DFT results

transition-state theory on optB88-vdW//r²SCAN+rVV10 gives the reaction O-H* + Mn(iPr-amd)2 → O-Mn(iPr-amd)* + HiPr-amd (Mn(iPr-amd)2 = bis(N,N'-diisopropylacetamidinato)manganese) on amorphous SiO2 with 4.1×10¹⁴ OH/cm² (1.45 nm² slab cell, gas phase at 10 Pa) (remark: not checked against measurements; an upper limit; one patch of a glass that a learned potential made; the slab has a lower form) a k_B T² d ln k_des/dT for the gaseous product at 250 °C of 1.89 eV and a decadic logarithm of the rate constant for release of the gaseous product from the surface in s⁻¹ at 250 °C of 1.6.